Within ωB97M-V/SMD//B3LYP-D4, the H2SO5-induced oxidation in water of the Si–Ge linkage in a SiH2(GeH3)–GeH3 cluster representing SiGe (3 further explicit waters, etchant at 1 mol/L, its parts already together, one-step oxidation) (remark: this method missed its lab check) is found to have a ΔEel(separated reactants → reactant complex) of -20.1 kJ/mol, an electronic energy of the transition state relative to the separated reactants (Si-O forms, Ge-O forms, Si-Ge breaks, O-O breaks and 2 H transfers) of 89.7 kJ/mol and an electronic energy of the post-reaction complex with respect to the separated reactants of -475.2 kJ/mol.

Within ωB97M-V/SMD//B3LYP-D4, the aqueous cleavage of the Hf-N bond of Hf(OH)3-NHHf(OH)3 (a cluster model of the oxidised surface of a nitride of Hf) by HF with H3O⁺ (3 further explicit waters, etchant at 1 mol/L, its parts already together, a path on which the metal first binds the new group) (remark: this method missed its lab check; includes the metal's uptake of water; the metal may hold too few waters; forms with a further bridge, which can be much lower, were left out) is found to have a ΔEel(separated reactants → reactant complex) of -286.8 kJ/mol, an electronic energy change from the separated reactants to the first transition state (forming the Hf-F bond) of -258.7 kJ/mol, an INT electronic energy vs. separated reactants (non-water ligand added to metal, target bond unbroken) of -339.1 kJ/mol and an electronic energy of the post-reaction complex with respect to the separated reactants of -394.4 kJ/mol.

Within ωB97M-V/SMD//B3LYP-D4, hydrolytic Si–N scission mediated by aqueous HF in a Si(NH2)3-NHSiH3 cluster representing silicon nitride (3 further explicit waters, etchant at 1 mol/L, associative path) (remark: this method missed its lab check) is found to have a ΔEel(separated reactants → reactant complex) of -68.6 kJ/mol, an electronic energy change from the separated reactants to the first transition state (forming the Si-O bond) of -52.6 kJ/mol, an electronic energy of INT1 (adduct) relative to the isolated reactants of -58.3 kJ/mol, a ΔE(TS2, 2 H transfers) relative to separated reactants of -54.3 kJ/mol, an electronic energy of the second intermediate (adduct) relative to the isolated reactants of -75.5 kJ/mol and an electronic energy of TS3 (H transfer) relative to the separated reactants of -53.9 kJ/mol.

the reaction in water in which peracetic acid oxidizes the Si–Si bond of SiH2(OH)–Si(SiH3)3 (a molecular model of silicon) (3 further explicit waters, etchant at 1 mol/L, multistep oxidation) was studied in ωB97M-V/SMD//B3LYP-D4 (remark: this method missed its lab check), where its ΔEel(separated reactants → reactant complex) equals -43.5 kJ/mol, its relative electronic energy of TS1 (Si–O formation and H transfer, separated reactants set to zero) equals 6.8 kJ/mol, its relative electronic energy of the adduct intermediate (separated reactants set to zero) equals -5.6 kJ/mol, its electronic energy of the second transition state relative to the separated reactants (Si-O forms, Si-Si breaks and O-O breaks) equals 7.5 kJ/mol and its electronic energy of the post-reaction complex with respect to the separated reactants equals -556.5 kJ/mol.

Within ωB97M-V/SMD//B3LYP-D4, the aqueous cleavage of the Si-H bond of Si(OSiH3)3-H (a cluster model of silicon's native oxide) by HF with HCl (3 further explicit waters, etchant at 1 mol/L, its parts already together, associative path) (remark: this method missed its lab check) is found to have a ΔEel(separated reactants → reactant complex) of -34.6 kJ/mol, an electronic energy of TS1 (Si–F bond formation and 3 H transfers) relative to the separated reactants of 3.3 kJ/mol, a relative electronic energy of the adduct intermediate (separated reactants set to zero) of -32.3 kJ/mol, an electronic energy at the second saddle point (breaking Si···H bond, transfer of H) with the separated reactants taken as zero of 24.6 kJ/mol and an electronic energy of the post-reaction complex with respect to the separated reactants of -126.6 kJ/mol.

Within ωB97M-V/SMD//B3LYP-D4, the aqueous cleavage of the Si-O bond of Si(OH)3-OGa(OH)2(H2O) (a cluster model of a silicate of Ga) by acid hydrolysis with H3O⁺ (3 further explicit waters, etchant at 1 mol/L, associative path) (remark: this method missed its lab check; includes the metal's uptake of water; the metal may hold too few waters; forms with a further bridge, which can be much lower, were left out) is found to have a ΔEel(separated reactants → reactant complex) of -102.4 kJ/mol, an electronic energy change from the separated reactants to the first transition state (forming the Si-O bond) of -33.4 kJ/mol, an electronic energy of INT1 (adduct) relative to the isolated reactants of -36.2 kJ/mol, an electronic energy of TS2 (H transfer) relative to the separated reactants of -35.2 kJ/mol, an electronic energy of the second intermediate (adduct) relative to the isolated reactants of -58.3 kJ/mol and a ΔE(TS3, Si–O cleavage) relative to isolated reactants of -51.2 kJ/mol.

silicon–hydrogen bond cleavage by the OH⁻ ion in water for silicon modeled as a SiH2(SiH3)-H cluster (3 further explicit waters, etchant at 1 mol/L, associative path) was studied in ωB97M-V/SMD//B3LYP-D4 (remark: this method missed its lab check), where its ΔEel(separated reactants → reactant complex) equals -16.4 kJ/mol, its electronic energy change from the separated reactants to the first transition state (forming the Si-O bond) equals -16.1 kJ/mol, its electronic energy of INT1 (adduct) relative to the isolated reactants equals -28.8 kJ/mol, its TS2 electronic energy (Si-H bond breaks, vs. free reactants) equals 7.6 kJ/mol, its ΔEel(separated reactants → IM2, bond broken and new group on the central atom) equals 1.7 kJ/mol and its electronic energy of TS3 (H transfer) relative to the separated reactants equals 4.7 kJ/mol.

the aqueous cleavage of the Si-H bond of Si(SiH3)3-H (a cluster model of silicon) by HO2⁻ (keeping its O-O bond) (3 further explicit waters, etchant at 1 mol/L, associative path) was studied in ωB97M-V/SMD//B3LYP-D4 (remark: this method missed its lab check), where its ΔEel(separated reactants → reactant complex) equals -34.1 kJ/mol, its electronic energy change from the separated reactants to the first transition state (forming the Si-O bond) equals -26.4 kJ/mol, its relative electronic energy of the adduct intermediate (separated reactants set to zero) equals -34.1 kJ/mol, its electronic energy at the second saddle point (breaking Si···H bond, transfer of H) with the separated reactants taken as zero equals 36.7 kJ/mol and its electronic energy of the post-reaction complex with respect to the separated reactants equals -49.8 kJ/mol.

the splitting in aqueous solution, by the F⁻ anion with the NH4⁺ cation, of the Si–N bond in the Si(NH2)2F-NHSiH3 cluster used to model silicon nitride (3 further explicit waters, etchant at 1 mol/L, its parts already together, associative path) was studied in ωB97M-V/SMD//B3LYP-D4 (remark: this method missed its lab check), where its ΔEel(separated reactants → reactant complex) equals -41.7 kJ/mol, its electronic energy change from the separated reactants to the first transition state (forming the Si-F bond) equals -26.5 kJ/mol, its electronic energy of INT1 (adduct) relative to the isolated reactants equals -71.0 kJ/mol, its electronic energy of TS2 (H transfer) relative to the separated reactants equals -31.4 kJ/mol, its electronic energy of the second intermediate (adduct) relative to the isolated reactants equals -46.1 kJ/mol and its ΔE(TS3, Si–N cleavage) relative to isolated reactants equals -27.3 kJ/mol.

Within ωB97M-V/SMD//B3LYP-D4, the aqueous cleavage of the Si-N bond of Si(NH2)3-N(SiH3)2 (a cluster model of silicon nitride) by H2O2 (keeping its O-O bond) (3 further explicit waters, etchant at 1 mol/L) (remark: this method missed its lab check) is found to have a ΔEel(separated reactants → reactant complex) of -42.9 kJ/mol and an electronic energy of the post-reaction complex with respect to the separated reactants of -90.1 kJ/mol.

Within ωB97M-V/SMD//B3LYP-D4, Y-O bond breaking by H3PO4(aq) in Y2O3 modeled as an Y(OH)F(H2O)-OY(OH)2(H2O) cluster (3 further explicit waters, etchant at 1 mol/L, a path on which the metal first binds the new group) (remark: this method missed its lab check; includes the metal's uptake of water; the metal may hold too few waters; forms with a further bridge, which can be much lower, were left out) is found to have a ΔEel(separated reactants → reactant complex) of -219.9 kJ/mol, an electronic energy change from the separated reactants to the first transition state (forming the Y-O bond) of -214.3 kJ/mol, a relative electronic energy of IM1 with the bond uncleaved and a new non-water group on the metal center (separated reactants as zero) of -255.3 kJ/mol, an electronic energy of TS2 (Y–O bond formation) relative to separated reactants of -249.8 kJ/mol, an electronic energy of the second intermediate (bond intact, new non-water ligand on the metal) relative to separated reactants of -275.9 kJ/mol and an electronic energy of TS3 (H transfer) relative to the separated reactants of -249.0 kJ/mol.

Within ωB97M-V/SMD//B3LYP-D4, the aqueous cleavage of the Hf-O bond of Hf(OH)2F-OHf(OH)3 (a cluster model of HfO2) by H2O2 (keeping its O-O bond) (3 further explicit waters, etchant at 1 mol/L, a path on which the metal first binds the new group) (remark: this method missed its lab check; includes the metal's uptake of water; the metal may hold too few waters; forms with a further bridge, which can be much lower, were left out) is found to have a ΔEel(separated reactants → reactant complex) of -137.2 kJ/mol, a relative electronic energy of IM1 with the bond uncleaved and a new non-water group on the metal center (separated reactants as zero) of -151.9 kJ/mol, an electronic energy of TS2 (H transfer) relative to the separated reactants of -146.8 kJ/mol, an electronic energy of the second intermediate (bond intact, new non-water ligand on the metal) relative to separated reactants of -188.9 kJ/mol, a ΔE_elec of the third TS (2 H transfers) relative to the isolated reactants of -118.5 kJ/mol and an electronic energy of the third intermediate relative to the separated reactants (with the bond whole and a new group other than water on the metal) of -134.0 kJ/mol.

Within ωB97M-V/SMD//B3LYP-D4, the aqueous cleavage of the Si-O bond of Si(OH)2-O in the ring Si(OH)2O(SiH2O)4 (a cluster model of SiO2) by acid hydrolysis with H3O⁺ (3 further explicit waters, etchant at 1 mol/L, associative path) (remark: this method missed its lab check; probably too high, as the hydronium must stay beside the bond) is found to have a ΔEel(separated reactants → reactant complex) of -43.2 kJ/mol, an electronic energy change from the separated reactants to the first transition state (forming the Si-O bond) of 1.0 kJ/mol, an electronic energy of INT1 (adduct) relative to the isolated reactants of -6.4 kJ/mol, an electronic energy of TS2 (H transfer) relative to the separated reactants of 12.5 kJ/mol, an electronic energy of the second intermediate (adduct) relative to the isolated reactants of 6.7 kJ/mol and an electronic energy of the third transition state relative to the separated reactants (Si-O breaks and 2 H transfers) of 16.8 kJ/mol.

the aqueous cleavage of the Sn-O bond of Sn(OH)3-OSi(OH)3 (a cluster model of a silicate of Sn) by water (3 further explicit waters, in pure water, hydrolysis) was studied in ωB97M-V/SMD//B3LYP-D4 (remark: this method missed its lab check; includes the metal's uptake of water; the metal may hold too few waters; forms with a further bridge, which can be much lower, were left out), where its ΔEel(separated reactants → reactant complex) equals -109.7 kJ/mol and its electronic energy of the post-reaction complex with respect to the separated reactants equals -82.8 kJ/mol.

the reaction in which H3PO4 cleaves the Hf–N bond of Hf(OH)3-NHHf(OH)3, a model fragment of an oxidised hafnium nitride surface, in an aqueous medium (3 further explicit waters, etchant at 1 mol/L, a path on which the metal first binds the new group) was studied in ωB97M-V/SMD//B3LYP-D4 (remark: this method missed its lab check; includes the metal's uptake of water; the metal may hold too few waters; forms with a further bridge, which can be much lower, were left out), where its ΔEel(separated reactants → reactant complex) equals -235.4 kJ/mol, its electronic energy change from the separated reactants to the first transition state (forming the Hf-O bond) equals -221.2 kJ/mol, its INT electronic energy vs. separated reactants (non-water ligand added to metal, target bond unbroken) equals -301.0 kJ/mol and its electronic energy of the post-reaction complex with respect to the separated reactants equals -346.0 kJ/mol.

the breaking of the Si–C bond in Si(CH2SiH3)2(OH)-CH2SiH3 (model cluster for SiC or SiCO) by aqueous HF (3 further explicit waters, etchant at 1 mol/L, dissociative path) was studied in ωB97M-V/SMD//B3LYP-D4 (remark: this method missed its lab check), where its ΔEel(separated reactants → reactant complex) equals -31.4 kJ/mol, its electronic energy of the first transition state relative to the separated reactants (H transfer) equals 96.8 kJ/mol, its electronic energy of the first intermediate relative to the separated reactants (with the bond whole) equals 89.8 kJ/mol, its electronic energy of the second intermediate relative to the separated reactants (with the bond broken and nothing in its place) equals 71.2 kJ/mol and its electronic energy of the post-reaction complex with respect to the separated reactants equals -143.1 kJ/mol.

Within ωB97M-V/SMD//B3LYP-D4, the aqueous cleavage of the Si-O bond of Si(OH)3-OAl(OH)3⁻ (a cluster model of a silicate of Al) by F⁻ (3 further explicit waters, etchant at 1 mol/L, associative path) (remark: this method missed its lab check; continuum solvation is poor at so high a charge; includes the metal's uptake of water; the metal may hold too few waters; forms with a further bridge, which can be much lower, were left out) is found to have a ΔEel(separated reactants → reactant complex) of -69.2 kJ/mol, an electronic energy change from the separated reactants to the first transition state (forming the Si-F bond) of -30.7 kJ/mol, a relative electronic energy of the adduct intermediate (separated reactants set to zero) of -34.7 kJ/mol, an electronic energy change from the separated reactants to the second transition state, in which the Si–O bond is cleaved and 2 H transfers take place of 15.0 kJ/mol and an electronic energy of the post-reaction complex with respect to the separated reactants of -34.0 kJ/mol.

Within ωB97M-V/SMD//B3LYP-D4, Si-N bond breaking in silicon nitride (modeled by the cluster SiF3-NHSiH3) by H2O with assistance from 1,2-ethanediamine in aqueous solution (3 further explicit waters, etchant at 1 mol/L, associative path) (remark: this method missed its lab check) is found to have a ΔEel(separated reactants → reactant complex) of -29.2 kJ/mol, an electronic energy of INT1 (adduct) relative to the isolated reactants of -61.1 kJ/mol, a ΔE(TS2, 2 H transfers) relative to separated reactants of -53.2 kJ/mol, an electronic energy of the second intermediate (adduct) relative to the isolated reactants of -122.9 kJ/mol, an electronic energy of TS3 (H transfer) relative to the separated reactants of -64.5 kJ/mol and an electronic energy of INT3 (adduct) relative to the separated reactants of -85.6 kJ/mol.

Al-N bond breaking by HCl(aq) in AlN modeled as an Al(OH)2(H2O)-NHAl(OH)2(H2O) cluster (3 further explicit waters, etchant at 1 mol/L, its parts already together, a path on which the metal first binds the new group) was studied in ωB97M-V/SMD//B3LYP-D4 (remark: this method missed its lab check; includes the metal's uptake of water; the metal may hold too few waters; forms with a further bridge, which can be much lower, were left out), where its ΔEel(separated reactants → reactant complex) equals -117.0 kJ/mol, its electronic energy change from the separated reactants to the first transition state (forming the Al-Cl bond) equals -80.5 kJ/mol, its INT electronic energy vs. separated reactants (non-water ligand added to metal, target bond unbroken) equals -99.2 kJ/mol, its TS2 electronic energy (Al-N bond breaks, vs. free reactants) equals -47.6 kJ/mol and its electronic energy of the post-reaction complex with respect to the separated reactants equals -132.2 kJ/mol.

the aqueous cleavage of the Zn-O bond of Zn(OH)(H2O)2-OSn(OH)3 (a cluster model of an oxide of In, Ga, Zn or Sn, such as IGZO or ITO) by HF with H3O⁺ (3 further explicit waters, etchant at 1 mol/L, its parts already together, a path on which the metal first binds the new group) was studied in ωB97M-V/SMD//B3LYP-D4 (remark: this method missed its lab check; includes the metal's uptake of water; the metal may hold too few waters; forms with a further bridge, which can be much lower, were left out), where its ΔEel(separated reactants → reactant complex) equals -194.6 kJ/mol, its electronic energy change from the separated reactants to the first transition state (forming the Zn-F bond) equals -191.9 kJ/mol, its relative electronic energy of IM1 with the bond uncleaved and a new non-water group on the metal center (separated reactants as zero) equals -215.5 kJ/mol, its electronic energy of TS2 (H transfer) relative to the separated reactants equals -184.0 kJ/mol, its electronic energy of the second intermediate (bond intact, new non-water ligand on the metal) relative to separated reactants equals -198.1 kJ/mol and its electronic energy of the post-reaction complex with respect to the separated reactants equals -198.1 kJ/mol.

Si-Ge bond breaking by F⁻(aq) in SiGe modeled as a SiH(GeH3)(OH)-GeH3 cluster (3 further explicit waters, etchant at 1 mol/L, associative path) was studied in ωB97M-V/SMD//B3LYP-D4 (remark: this method missed its lab check), where its ΔEel(separated reactants → reactant complex) equals -48.0 kJ/mol, its electronic energy change from the separated reactants to the first transition state (forming the Si-F bond) equals -31.3 kJ/mol, its electronic energy of INT1 (adduct) relative to the isolated reactants equals -45.0 kJ/mol, its TS2 electronic energy (Si-Ge bond breaks, vs. free reactants) equals -36.9 kJ/mol, its ΔEel(separated reactants → IM2, bond broken and new group on the central atom) equals -41.9 kJ/mol and its electronic energy of TS3 (H transfer) relative to the separated reactants equals -15.5 kJ/mol.

Within ωB97M-V/SMD//B3LYP-D4, the aqueous cleavage of the Hf-O bond of Hf(OH)3-OY(OH)2(H2O) (a cluster model of doped or mixed HfO2) by acid hydrolysis with H3O⁺ (3 further explicit waters, etchant at 1 mol/L, hydrolysis) (remark: this method missed its lab check; includes the metal's uptake of water; the metal may hold too few waters; forms with a further bridge, which can be much lower, were left out) is found to have a ΔEel(separated reactants → reactant complex) of -224.8 kJ/mol and an electronic energy of the transition state relative to the separated reactants (Hf-O breaks and H transfer) of -171.9 kJ/mol.

the cleavage of the Si–Cl bond in SiCl3-Cl by aqueous HF (3 further explicit waters, etchant at 1 mol/L, associative path) was studied in ωB97M-V/SMD//B3LYP-D4 (remark: this method missed its lab check), where its ΔEel(separated reactants → reactant complex) equals -12.6 kJ/mol, its electronic energy of TS1 (Si–F bond formation and 2 H transfers) relative to the separated reactants equals 5.2 kJ/mol, its relative electronic energy of the adduct intermediate (separated reactants set to zero) equals -52.6 kJ/mol, its TS2 electronic energy (Si-Cl bond breaks, vs. free reactants) equals -46.5 kJ/mol and its electronic energy of the post-reaction complex with respect to the separated reactants equals -61.4 kJ/mol.

the aqueous cleavage of the Ge-H bond of Ge(SiH3)2F-H (a cluster model of SiGe) by HF2⁻ (3 further explicit waters, etchant at 1 mol/L, direct path with no adduct) was studied in ωB97M-V/SMD//B3LYP-D4 (remark: this method missed its lab check), where its ΔEel(separated reactants → reactant complex) equals -41.4 kJ/mol, its electronic energy of the transition state relative to the separated reactants (2 Ge-F bonds form, Ge-H breaks and H transfer) equals 66.0 kJ/mol and its electronic energy of the post-reaction complex with respect to the separated reactants equals -51.7 kJ/mol.

Within ωB97M-V/SMD//B3LYP-D4, the aqueous cleavage of the Si-O bond of Si(OH)3-OGe(OH)3 (a cluster model of SiGe's oxide) by HF (3 further explicit waters, etchant at 1 mol/L, associative path) (remark: this method missed its lab check) is found to have a ΔEel(separated reactants → reactant complex) of -53.2 kJ/mol, a relative electronic energy of TS1 (Si–F formation and H transfer, separated reactants set to zero) of -21.4 kJ/mol, an electronic energy of INT1 (adduct) relative to the isolated reactants of -46.7 kJ/mol, an electronic energy of TS2 (H transfer) relative to the separated reactants of -40.1 kJ/mol, an electronic energy of the second intermediate (adduct) relative to the isolated reactants of -54.8 kJ/mol and a ΔE(TS3, Si–O cleavage) relative to isolated reactants of -50.1 kJ/mol.

the aqueous cleavage of the Si-Si bond of SiH3-SiH3 (a cluster model of silicon) by water (3 further explicit waters, in pure water, direct path with no adduct) was studied in ωB97M-V/SMD//B3LYP-D4 (remark: this method missed its lab check), where its ΔEel(separated reactants → reactant complex) equals -14.4 kJ/mol, its electronic energy of the first transition state relative to the separated reactants (Si-O forms, Si-Si breaks and 2 H transfers) equals 94.7 kJ/mol, its electronic energy of the intermediate (bond cleaved, new group on the center) relative to the separated reactants equals 81.1 kJ/mol, its ΔE(TS2, 2 H transfers) relative to separated reactants equals 83.6 kJ/mol and its electronic energy of the post-reaction complex with respect to the separated reactants equals -87.4 kJ/mol.

the aqueous cleavage of the W-O bond of WO2(OH)-OWO2OH (a cluster model of WO3) by two HF (3 further explicit waters, etchant at 1 mol/L, its parts already together, a path on which the metal first binds the new group) was studied in ωB97M-V/SMD//B3LYP-D4 (remark: this method missed its lab check; includes the metal's uptake of water; the metal may hold too few waters; forms with a further bridge, which can be much lower, were left out), where its ΔEel(separated reactants → reactant complex) equals -58.9 kJ/mol, its electronic energy change from the separated reactants to the first transition state (forming the W-F bond) equals -61.9 kJ/mol, its relative electronic energy of IM1 with the bond uncleaved and a new non-water group on the metal center (separated reactants as zero) equals -123.1 kJ/mol, its ΔE(TS2, 3 H transfers) relative to separated reactants equals -81.1 kJ/mol, its electronic energy of the second intermediate (bond intact, new non-water ligand on the metal) relative to separated reactants equals -102.2 kJ/mol and its electronic energy of the post-reaction complex with respect to the separated reactants equals -82.5 kJ/mol.

Within ωB97M-V/SMD//B3LYP-D4, the aqueous cleavage of the Si-O bond of Si(OH)3-OGa(OH)2(H2O) (a cluster model of a silicate of Ga) by H3PO4 (3 further explicit waters, etchant at 1 mol/L, associative path) (remark: this method missed its lab check; includes the metal's uptake of water; the metal may hold too few waters; forms with a further bridge, which can be much lower, were left out) is found to have a ΔEel(separated reactants → reactant complex) of -110.7 kJ/mol, an electronic energy of TS1 (Si–O bond formation and 2 H transfers) relative to the separated reactants of -38.1 kJ/mol, a relative electronic energy of the adduct intermediate (separated reactants set to zero) of -60.8 kJ/mol, a TS2 electronic energy (Si-O bond breaks, vs. free reactants) of -52.3 kJ/mol and an electronic energy of the post-reaction complex with respect to the separated reactants of -79.7 kJ/mol.

the aqueous cleavage of the Si-Si bond of Si(GeH3)(SiH3)(OH)-SiH3 (a cluster model of SiGe) by HF2⁻ (3 further explicit waters, etchant at 1 mol/L, associative path) was studied in ωB97M-V/SMD//B3LYP-D4 (remark: this method missed its lab check), where its ΔEel(separated reactants → reactant complex) equals -36.6 kJ/mol, its electronic energy of TS1 (Si–F bond formation and 2 H transfers) relative to the separated reactants equals -12.3 kJ/mol, its electronic energy of INT1 (adduct) relative to the isolated reactants equals -28.4 kJ/mol, its ΔEel(separated reactants → IM2, bond broken and new group on the central atom) equals 8.3 kJ/mol, its ΔE_elec of the third TS (2 H transfers) relative to the isolated reactants equals 15.0 kJ/mol and its electronic energy of the post-reaction complex with respect to the separated reactants equals -153.1 kJ/mol.

the solution-phase oxidation by HO2⁻ of the Ge–Si linkage in GeH2(OH)–SiH3 (a cluster mimicking SiGe, with water as solvent) (3 further explicit waters, etchant at 1 mol/L, multistep oxidation) was studied in ωB97M-V/SMD//B3LYP-D4 (remark: this method missed its lab check), where its ΔEel(separated reactants → reactant complex) equals -36.7 kJ/mol, its relative electronic energy of TS1 (Si–O formation and H transfer, separated reactants set to zero) equals -24.1 kJ/mol, its electronic energy of the intermediate relative to the separated reactants (with the bond whole) equals -52.5 kJ/mol, its electronic energy of the second transition state relative to the separated reactants (Ge-O forms, Ge-Si breaks and O-O breaks) equals -27.4 kJ/mol and its electronic energy of the post-reaction complex with respect to the separated reactants equals -514.1 kJ/mol.

the aqueous reaction of the F⁻ ion with B(OH)F-OSi(OH)3 (a cluster representing borosilicate glass) that breaks the B-O bond (3 further explicit waters, etchant at 1 mol/L, associative path) was studied in ωB97M-V/SMD//B3LYP-D4 (remark: this method missed its lab check), where its ΔEel(separated reactants → reactant complex) equals -71.7 kJ/mol, its electronic energy change from the separated reactants to the first transition state (forming the B-F bond) equals -59.2 kJ/mol, its relative electronic energy of the adduct intermediate (separated reactants set to zero) equals -114.7 kJ/mol and its electronic energy of the post-reaction complex with respect to the separated reactants equals -107.0 kJ/mol.

Within ωB97M-V/SMD//B3LYP-D4, the aqueous cleavage of the Ga-O bond of Ga(OH)2(H2O)-OIn(OH)2(H2O) (a cluster model of an oxide of In, Ga, Zn or Sn, such as IGZO or ITO) by H2O2 (keeping its O-O bond) (3 further explicit waters, etchant at 1 mol/L, a path on which the metal first binds the new group) (remark: this method missed its lab check; includes the metal's uptake of water; the metal may hold too few waters; forms with a further bridge, which can be much lower, were left out) is found to have a ΔEel(separated reactants → reactant complex) of -103.4 kJ/mol, a relative electronic energy of TS1 (Ga–O formation and H transfer, separated reactants set to zero) of -74.3 kJ/mol, an INT electronic energy vs. separated reactants (non-water ligand added to metal, target bond unbroken) of -100.4 kJ/mol, a TS2 electronic energy (Ga-O bond breaks, vs. free reactants) of -66.9 kJ/mol and an electronic energy of the post-reaction complex with respect to the separated reactants of -86.9 kJ/mol.